Computed values

Formula	Space group	Method	Result
IrBi₂O₆	#136	r2SCAN, with independent particles	imaginary refractive index k of the film at 248 nm 1.01; film refractive index at 248 nm 2.46
ordered Cu₃Ta₀.₅Nb₀.₅S₄	#115	r2SCAN meta-GGA	mean atomic volume 20.7 Å³ per atom
WTaS₄	#187	optB86b-vdW	mean atomic volume 18.5 Å³ per atom
Ag2ZnMnO4	P2/c	r2SCAN+U	mean atomic volume 12.0 Å³ per atom